* Mo3Si in Pm-3n, unsupported 1.12-nm-thick nanosheet with (110) faces, made, thickness 13 atomic layers, two Si-terminated surfaces, T = 300 K, I ∥ [001], resolved by atomic-sphere weights: r²SCAN share of the ballistic conductance (layer 7 from the top, Mo) 11.6 %
* AsNb in I41md, unsupported 2.95-nm-thick nanosheet with (001) faces, made, 20-atomic-layer film with inequivalent surfaces, ordered F overlayer (8.3 atoms nm⁻²) on the Nb-terminated top side, at 300 K, current parallel to the less conductive in-plane <100> axis, atomic-sphere projection: r²SCAN share of the ballistic conductance (on the adsorbed F) 1.0 %, share of the ballistic conductance (layer 1 from the top, Nb) 14.7 %, share of the ballistic conductance (layer 2 from the top, As) 1.2 %, share of the ballistic conductance (layer 3 from the top, Nb) 11.1 %, share of the ballistic conductance (layer 4 from the top, As) 1.0 %, share of the ballistic conductance (layer 5 from the top, Nb) 6.0 %
* Al3Sc in Pm-3m, unsupported 1.3-nm-thick nanosheet with (110) faces, made, 9 atomic layers thick, Al-terminated top and bottom, top side covered with 4.2 ordered F adatoms per nm², current in the [001] direction at 300 K, site-projected within atomic spheres: r²SCAN share of the ballistic conductance (layer 6 from the top, Al/Sc) 18.7 %, share of the ballistic conductance (layer 7 from the top, Al) 4.6 %, share of the ballistic conductance (layer 8 from the top, Al/Sc) 20.8 %, share of the ballistic conductance (layer 9 from the top, Al) 7.7 %
* CoSi in P213, freestanding nanowire (growth direction [110], diameter 1.35 nm), 84 atoms/cell, cell formula Co42Si42, 300 K, I ∥ wire axis, site-projected within atomic spheres: r²SCAN (remark: magnetic here, unlike the bulk, perhaps spuriously; very sensitive to the Fermi level) share of the ballistic conductance (on the undercoordinated atoms) 62.0 %
* PTa in I41md, unsupported 1.14-nm-thick nanosheet with (001) faces, made, asymmetric slab of 8 atomic layers, ordered F adlayer (9 atoms/nm²) on the Ta-terminated top surface, T = 300 K, transport along the higher-conductance in-plane <100> direction, projected onto atomic spheres: r²SCAN share of the ballistic conductance (layer 6 from the top, P) 1.9 %, share of the ballistic conductance (layer 7 from the top, Ta) 11.8 %, share of the ballistic conductance (layer 8 from the top, P) 8.2 %